Simulation summary

Compound & System & Theory & Remark & Adsorption energy E_ads (negative = exothermic) [eV] \\
\hline
HfBr4 on the hydroxylated (-111) facet of monoclinic-phase HfO2 bearing both terminal (2.3 nm⁻²) and bridging (2.3 nm⁻²) OH & adsorbed as the whole molecule, 0.76 per square nanometre & RPBE-D3//r2SCAN+rVV10 & not checked against measurements; at best metastable, as a reacted form is lower in r2SCAN+rVV10; a bond of the surface opens & -2.10 \\